Simulation summary

| formula | functional | remark | log10 of the forward rate constant in s⁻¹ at 200 °C | log10 of the forward rate constant in s⁻¹ at 300 °C | log10 of the forward rate constant in s⁻¹ at 400 °C | log10 of the reverse rate coefficient in s⁻¹ per surface site at 300 °C, for unit coverages of the reacting species |
|---|---|---|---|---|---|---|
| reaction RuO(EtCp)* → RuO* + (EtCp)* on Ru(10-11) | harmonic transition-state theory on r²SCAN+rVV10//rev-vdW-DF2 | the same calculation in rev-vdW-DF2 missed its lab check on barriers; DFT didn't follow the whole path | -0.1 | 1.9 | 3.4 | -1.9 |